Computed values

* Cr5Ir6Mo (space group No. 71): DFT (r2SCAN) first-neighbor distance r(Cr–Ir) 2.64 angstrom, first-neighbor distance r(Mo–Ir) 2.67 angstrom
* AgAu6SiSr2 (space group No. 12): DFT (r2SCAN) first-neighbor distance r(Au–Si) 2.47 angstrom, first-neighbor distance r(Ag–Au) 2.74 angstrom, first-neighbor distance r(Sr–Au) 3.23 angstrom
* Ni6Y12Zn (space group No. 204): DFT (r2SCAN) NN Ni–Ni separation 2.35 angstrom, first-neighbor distance r(Y–Ni) 2.67 angstrom, first-neighbor distance r(Y–Zn) 3.43 angstrom
* Cu4PdPt15 (space group No. 123): DFT (r2SCAN) first-neighbor distance r(Pt–Cu) 2.72 angstrom, NN Pt–Pt separation 2.72 angstrom, first-neighbor distance r(Pd–Pt) 2.74 angstrom